r²SCAN predicts that orthorhombic yttrium(III) fluoride has a density of 5.06 g/cm³, an energy above competing phases of -1051 meV/atom and a cohesive energy of 6.18 eV/atom. Measurements on YF3 (Pnma) find a density of 5.069 g/cm³ (orthorhombic YF3 type, X-ray density, X-ray diffraction) and a cohesive energy of 6.14 eV per atom (heats of formation). r²SCAN gives YRh3 (P63/mmc) a density of 9.65 g/cm³, an energy above competing phases of -18 meV/atom, a cohesive energy of 5.71 eV/atom and a states at Fermi level of 0.81 per eV per atom. r²SCAN predicts that Co2Fe7 (P-3m1) has a density of 8.22 g/cm³, an energy above competing phases of 11 meV/atom, a cohesive energy of 4.78 eV/atom and a states at Fermi level of 0.33 per eV per atom. r2SCAN+U gives thulium orthoferrite (Pnma) a density of 8.27 g/cm³ and an energy above competing phases of -24 meV/atom. Experimentally, TmFeO3 (Pnma) has a density of 8.15 g/cm³ (orthorhombic perovskite). r²SCAN predicts that TlAgGd2 (Fm-3m) has a density of 9.92 g/cm³, an energy above competing phases of -4 meV/atom, a cohesive energy of 3.62 eV/atom and a states at Fermi level of 0.36 per eV per atom. r²SCAN predicts that Sn6Co4Gd (I-42m) has a density of 8.85 g/cm³, an energy above competing phases of 46 meV/atom, a cohesive energy of 3.99 eV/atom and a states at Fermi level of 0.39 per eV per atom. r²SCAN predicts that double perovskite EuSr2SbO6 has a density of 6.27 g/cm³, an energy above competing phases of -38 meV/atom and a cohesive energy of 5.27 eV/atom. Measurements on EuSr2SbO6 (tetragonal) find a density of 6.3 g/cm³. r²SCAN predicts that Pu2LaO6 (Immm) has a density of 9.88 g/cm³, an energy above competing phases of 43 meV/atom, a cohesive energy of 6.51 eV/atom and a states at Fermi level of 0.07 per eV per atom. r²SCAN predicts that M23C6-type Cr21Mo2C6 has a density of 7.33 g/cm³, an energy above competing phases of 111 meV/atom, a cohesive energy of 4.40 eV/atom and a states at Fermi level of 0.65 per eV per atom. r²SCAN gives Co15Mn2Y2 (R-3m) a density of 7.96 g/cm³, an energy above competing phases of 2 meV/atom, a cohesive energy of 4.59 eV/atom and a states at Fermi level of 0.57 per eV per atom. r²SCAN predicts that 312 MAX phase SnTi3C2 has a density of 5.97 g/cm³, an energy above competing phases of -16 meV/atom, a cohesive energy of 6.32 eV/atom and a states at Fermi level of 0.33 per eV per atom. When it is measured, the density is 5.95 g/cm³ (theoretical density from lattice parameters). r²SCAN gives Co5Mg2B4 (Pbam) a density of 6.22 g/cm³, an energy above competing phases of 31 meV/atom, a cohesive energy of 4.90 eV/atom and a states at Fermi level of 0.26 per eV per atom.